Simulation summary

[LDA on r2SCAN geometries] ZnS (F-43m), embedded four-layer slab with hexagonal stacking on (111), for the two interfaces together: electron potential energy discontinuity at the fault, positive if higher on the cation-face side = 0.014 eV
[LDA on r2SCAN geometries] ZnTe (F-43m), (111) intrinsic stacking fault, 2% biaxial tensile strain in the plane: electron potential energy discontinuity at the fault, positive if higher on the cation-face side = -0.019 eV
[HSE06 on r2SCAN geometries] GaN (F-43m), inclusion of four hexagonally stacked layers on (111), both faces together: electron potential energy discontinuity at the fault, positive if higher on the cation-face side = 0.383 eV
[HSE06 on r2SCAN geometries] SiC (F-43m), (111) coherent twin boundary, rotational twin, 3% compressive strain normal to the plane, including the work against the corresponding constant stress: electron potential energy discontinuity at the fault, positive if higher on the cation-face side = 0.177 eV